DFT results

orthorhombic PtSi, Li-for-Pt substitution, 1 of 16 replaced by PBEsol → density of states N(E) averaged over approximately E<sub>F</sub> ± 0.4 eV 0.248 states/eV per atom
Ti<sub>2</sub>WMoC<sub>4</sub> (space group #160) by PBEsol → B<sub>0</sub> 319 GPa
RbLiSnCl<sub>6</sub>(11-20) slab (space group #149), film thickness 9.7 Å by PBEsol+D3(BJ) (remark: doubtful: it includes the strain energy of another functional's geometry) → surface formation energy 0.48 J/m²
WIr7 (space group Fm-3m) by r²SCAN → density of states N(E) averaged over approximately E<sub>F</sub> ± 0.4 eV 0.682 states/eV per atom
TiV<sub>3</sub> (space group #225), Mg-for-Ti substitution, 1 of 8 replaced by OFR2 → density of states N(E) averaged over approximately E<sub>F</sub> ± 0.4 eV 1.702 states/eV per atom
CdHgZnTe<sub>3</sub>(11-20) slab (space group #156), film thickness 6.7 Å by LDA (remark: doubtful: it includes the strain energy of another functional's geometry) → surface formation energy 0.32 J/m²
WCo (space group #166) by HSE06 → calculated bandgap 0.00 eV
Ruddlesden-Popper Rb<sub>3</sub>Cd<sub>2</sub>Cl<sub>7</sub> by HSE06 → ΔH<sub>f</sub> -1.69 eV/atom
CuPd4O8 (space group R3m) by LDA → density of states N(E) averaged over approximately E<sub>F</sub> ± 0.4 eV 0.524 states/eV per atom, highest spin magnetic moment among all atomic sites 0.004 μ_B
ilmenite CdSnO3 (space group R-3), Fe substituting for Sn, 1 in 8 by DD-RSH-CAM → calculated highest occupied to lowest unoccupied eigenvalue gap 0.000 eV, total spin magnetic moment of the cell 4 μ_B, highest spin magnetic moment among all atomic sites 4.218 μ_B
Sc<sub>2</sub>GaAl<sub>5</sub>N<sub>8</sub> (space group #8), neutral Al vacancy defect (site 3 of 4), 32-atom supercell by revPBE0 → calculated highest occupied to lowest unoccupied eigenvalue gap 2.213 eV, total spin magnetic moment of the cell 1 μ_B, highest spin magnetic moment among all atomic sites 0.513 μ_B
InB<sub>2</sub>P<sub>2</sub>As(11-20) slab (space group #156), film thickness 7.0 Å by HISS → calculated bandgap 1.38 eV
Cu2Sb2S5 (space group C2/m), sheet, 1 layer by rVV10 → ΔH<sub>f</sub> -0.20 eV/atom
Ba<sub>2</sub>Pd<sub>3</sub>AgSb<sub>4</sub> (space group #115), neutral Ba self-interstitial, 30-atom supercell by optB88-vdW → density of states N(E) averaged over approximately E<sub>F</sub> ± 0.4 eV 0.439 states/eV per atom
Mo<sub>4</sub>S<sub>2</sub>Se<sub>5</sub>Te (space group #6) by GFN1-xTB (tight binding) (remark: doubtful: it relaxed to a cell whose proportions differ from the given one's by over 8%) → calculated largest eigenvalue gap in the neighborhood of the Fermi level 0.895 eV, calculated highest occupied to lowest unoccupied eigenvalue gap 0.895 eV
CdSe (space group Pmmn), (100) surface, 4.3 Å film by HSE06 → ⟨d<sub>NN</sub>⟩ 2.589 Å, slab thickness d between the centres of the outermost atoms 2.598 Å, shortest nearest-neighbor distance 2.585 Å
Hg<sub>8</sub>Zn<sub>4</sub>Se<sub>6</sub>Te<sub>3</sub>S<sub>3</sub> (space group #8) by optPBE-vdW (remark: doubtful: it includes the strain energy of another functional's geometry) → excess enthalpy over a mechanical mixture of P3m1 Hg<sub>4</sub>Zn<sub>2</sub>Se<sub>3</sub>Te<sub>3</sub> and P3m1 Hg<sub>4</sub>Zn<sub>2</sub>Se<sub>3</sub>S<sub>3</sub> 1.431 meV atom⁻¹
BaSrZrMnO<sub>6</sub> (space group #216) by DD-RSH-CAM (remark: not the ground state) → highest spin magnetic moment among all atomic sites 3.200 μ_B
ullmannite-type IrSbSe by PET-MAD-S 1.6 (machine-learned potential) → average volume per atom 20.3 A^3/atom
Rb<sub>2</sub>MgZn<sub>2</sub>Se<sub>4</sub>(010) slab (space group #12), film thickness 6.0 Å by PBEsol → surface formation energy 0.52 J/m²
Hg<sub>3</sub>S<sub>2</sub>Se(11-20) slab (space group #156), film thickness 8.4 Å by rMS-RPBEl (remark: doubtful: it includes the strain energy of another functional's geometry) → surface formation energy 0.01 J/m²
SnSiO<sub>4</sub> (space group #65), S-for-O substitution (3-fold site), 1 of 16 replaced by HSE06 → substitutional energy 4.20 eV
Ti<sub>3</sub>VRu<sub>8</sub>Ni<sub>4</sub> (space group #139) by r²SCAN → average volume per atom 13.0 A^3/atom
rutile TiO<sub>2</sub>, Rh-for-Ti substitution, 1 of 16 replaced by EV93 → total spin magnetic moment of the cell 0.999 μ_B, highest spin magnetic moment among all atomic sites 0.565 μ_B